With DFT (PBEsol), we obtain for a (100) slab of LaMn2GeSi in I4mm (8.0 Å thick layer) a surface energy of 1.81 J/m2.
With hybrid DFT (HSE06), we obtain for Si substituting for Ge (SiGe) in Sr2Zn2GeSn in P-6m2 (1/4 substitution) a density of states within about 0.4 eV of the Fermi level of 0.218 states/eV per atom.
With DFT (PBEsol), we obtain for a (11-20) slab of Ti2RhNiSb2 in R3m (8.4 Å thick layer) a work function of 4.30 eV.
With hybrid DFT (HSE06), we obtain for a (11-20) slab of ZnMoN2 in P63/mmc (7.2 Å thick layer) an ionization energy of 4.23 eV.
With TASK, we obtain for a (110) slab of Rh3Pt in P4/mmm (5.7 Å thick layer) a work function of 4.73 eV.
With hybrid DFT (HSE06), we obtain for Au substituting for Ni (AuNi) (16-fold site) in NbNi5 in F-43m (Au doping level: 20%) a density of states within about 0.4 eV of the Fermi level of 0.493 states/eV per atom.
With HSE12s, we obtain for Ag10Zn2AsP in I4/mmm a volume of 18.5 Å³/atom.
With DFT (LDA), we obtain for a neutral Sn self-interstitial (Sn_i) in CoSn8 in P31m (27-atom cell, Co-rich growth conditions) (remark: doubtful: it includes the strain energy of another functional's geometry) a formation energy of -0.14 eV.
Calculations on the (110) surface of TaCuZn2 in P4mm (5.9 Å film) with mBEEF (remark: doubtful: it includes the strain energy of another functional's geometry) yield a surface energy of 1.76 J/m2.
Calculations on a neutral missing O atom (VO) (site 5 of 5) in ordered Hf0.5Zr0.5O2 in I41md (48-atom host supercell) with hybrid DFT (HSE06) yield a theoretical widest gap near the Fermi level of 3.401 eV and a theoretical gap between filled and empty levels of 2.137 eV.
Calculations on MgCd2ZnSe4 in P3m1 with r2SCAN+D3(BJ) (remark: doubtful: it includes the strain energy of another functional's geometry) yield a formation energy of -0.92 eV/atom.
With DFT (r2SCAN), we obtain for V2W7 in P-3m1 a density of states within about 0.4 eV of the Fermi level of 0.411 states/eV per atom.